First-principles data

Compound, System, Theory, Work function [eV]
Ru₂Al₃, "film with its surfaces parallel to the (001) planes, roughly 14 angstroms thick", DFT (PBEsol), 3.33